BaPdZnSb₂ (110) (P4/nmm, tetragonal), 7.1 Å thin film
functional: PBEsol
work function: 3.85 eV